Simulation summary

r²SCAN predicts that a neutral missing chromium atom (VCr) in orthorhombic CCrS (No. 31) (24 atoms/cell) has an electronic density of states near the Fermi level (within about 0.4 eV) of 0.429 states/eV per atom, a DOS spin polarization near EF of 40.56 %, a cell spin magnetic moment of 11.13 μ_B and a maximum local spin moment of 2.026 μ_B.
LDA gives a thin (110)-oriented layer of CuY (thickness t ≈ 7 Å) an electronic density of states near the Fermi level (within about 0.2 eV) of 0.920 states/eV per atom.
r²SCAN gives the (110) surface plane of orthorhombic CoNiSi2 (No. 26) (t_film = 8.2 Å) (remark: doubtful: it includes the strain energy of another functional's geometry) a surface energy per unit area of 1.9 J m⁻².
GGA-PBEsol gives tetragonal CdS2Sn (No. 123) an electronic density of states near the Fermi level (within about 0.2 eV) of 0.187 states/eV per atom.
WC gives the (100) surface plane of tetragonal BiCuOSe (No. 129) (t_film = 7.7 Å) (remark: doubtful: it includes the strain energy of another functional's geometry) a surface energy per unit area of 0.5 J m⁻².
GGA-PBEsol gives the (11-20) surface plane of B8 aluminium arsenide (t_film = 7.5 Å) a nearest-neighbor distance averaged over all atoms of 2.583 angstrom, a film thickness (nucleus to nucleus) of 6.982 angstrom and a minimum distance between any two atoms of 2.579 angstrom.
PBE+rVV10L predicts that a two-dimensional structure of monoclinic Hf3Se8V (No. 12) (thickness 1 layer) (remark: doubtful: it includes the strain energy of another functional's geometry) has an E_form of -1.1 eV/atom.
HSE gives the (010) surface plane of orthorhombic AsCd (No. 61) (t_film = 7.8 Å) an electron affinity χ of 3.6 eV.
PET-MAD-S 1.6 (machine-learned potential) gives Na4BrF3 (Pm-3m) a K0 of 35 GPa.
LDA predicts that the (11-20) surface plane of rhombohedral ZnGeN2 (zinc germanium dinitride) (No. 160) (t_film = 9.7 Å) has an E_vac − E_VBM of 5.6 eV.
LDA gives a hafnium atom occupying a titanium lattice site (HfTi) (site 1 of 3) in Al2C3Ti5 MAX phase (substituted fraction x = 1/20) a substitutional energy of 0.3 eV.
GGA-PBEsol gives a sheet of SnGeBi2Sb2Se8 an electronic density of states near the Fermi level (within about 0.4 eV) of 0.149 states/eV per atom and a mixing energy relative to isostructural SnGeBi4Se8 and SnGeSb4Se8 sheets of 1.615 meV/atom.